rutile SnO2 (gap: G0W0, wavelength: 589, thickness: 500) was studied in r2SCAN with independent particles and G0W0's gap, at 589 nm, where its index of refraction at λ = 589 nm (if hν is below the direct bandgap) equals 1.94 and its double refraction at 589 nm (if that is longer than the direct-gap wavelength) equals 0.075. DyCd in Pm-3m was studied in r2SCAN meta-GGA, where its modulus of rigidity equals 30 GPa and its modulus of elasticity in tension equals 77 GPa. Within r2SCAN meta-GGA, cubic Mg6Ga7O16 in I-43d is found to have a ΔEf of -2.24 eV per atom. Within BEEF-vdW, on RPBE's structures, the (1 1 1) cubic Co21Ga2B6 surface in Fm-3m is found to have an adsorption energy ΔE_O calculated with the BEEF-vdW functional of -0.53 eV. Within r2SCAN meta-GGA, orthorhombic Sc6Rh2Sn in Immm is found to have a ΔEf of -0.69 eV per atom. cubic Hf3SiO8 in P-43m was studied in HSE06 hybrid DFT, where its calculated minimum direct energy gap equals 6.10 eV. the (1 1 0) cubic NiCdBi surface in F-43m (nonmagnetic calculation) was studied in RPBE, where its specific surface energy equals 0.50 J m-2. tetragonal Zr2Sn in I4/mmm was studied in r2SCAN meta-GGA, where its cell volume per atom equals 22.9 Å³/atom. Within r2SCAN meta-GGA, the (110) surface of CsCl-type CaPd in Pm-3m is found to have an oxygen adsorption energy calculated with the r²SCAN functional of -1.53 eV, a r²SCAN adsorption energy of CO of -1.42 eV and an E_ads(O) − E_ads(CO) (r²SCAN) of -0.116 eV. trigonal Sr2Bi2Se5 in P-3m1 was studied in r2SCAN meta-GGA, where its electronic part of the relative permittivity at the r²SCAN level equals 9.54. Cu2GaSe3 in Cc was studied in r2SCAN+rVV10, where its volumetric mass density equals 5.72 g/cc, its energy above the lowest-energy combination of other phases equals -5 meV atom⁻¹, its cohesion energy equals 3.68 eV per atom and its total density of states (TDOS) at EF equals 0.46 per eV per atom. the (1 1 0) cubic Mg3HgTe4 surface in P-43m (against: ZnTe) was studied in r2SCAN+rVV10, where its IE (semilocal DFT) equals 5.88 eV and its semi-local DFT electron affinity (EA) equals 4.32 eV.